[PBEsol] ZnAu2SiS4 (Pc, #7): hole conductivity effective mass (directional harmonic mean) = 0.765 m_0
[LDA] PbFBr (Cmcm, #63) (remark: doubtful): hole conductivity effective mass (directional harmonic mean) = 0.552 m_0
[HSE06] MnMg3O4 (Cmmm, #65) (remark: doubtful): hole conductivity effective mass (directional harmonic mean) = 2.358 m_0
[r2SCAN] Pb4CdSSe4 (I4/m, #87), on the lattice of MgPb4SSe4: hole conductivity effective mass (directional harmonic mean) = 0.254 m_0
[r2SCAN] Ga3AsSeS2 (Cm): hole conductivity effective mass (directional harmonic mean) = 0.414 m_0
[r2SCAN+D3(BJ)] C4HN5 (P2_1/c, #14), +2.4% biaxial strain in the (010) plane, other dimensions held (remark: doubtful): hole conductivity effective mass (directional harmonic mean) = 6.771 m_0
[AK13] NiBaO2 (Cmcm, #63), +0.8% biaxial strain in the (100) plane (remark: doubtful): hole conductivity effective mass (directional harmonic mean) = 1.708 m_0
[r2SCAN] Hg2MgF6 (P-31m, #162): hole conductivity effective mass (directional harmonic mean) = 1.792 m_0
[LDA] wurtzite cadmium telluride, +2.4% shear strain between [11-20] and [1-100]: hole conductivity effective mass (directional harmonic mean) = 0.162 m_0, total energy per atom referenced to zero strain = 0.786 meV/atom, σ_shear = 0.312 GPa [experimental value: unstrained CdTe (F-43m): hole mass = 0.63 m_e]
[r2SCAN] Zn2Sb2O7 (C2/m) (remark: doubtful: the cell may not be fully relaxed): hole conductivity effective mass (directional harmonic mean) = 2.678 m_0
[rev-vdW-DF2] β-quartz germanium dioxide (remark: doubtful): hole conductivity effective mass (directional harmonic mean) = 3.737 m_0
[HSE06] AgBC4PN3 (R3m, #160), +1.2% uniaxial strain along [11-20] (remark: doubtful): hole conductivity effective mass (directional harmonic mean) = 2.620 m_0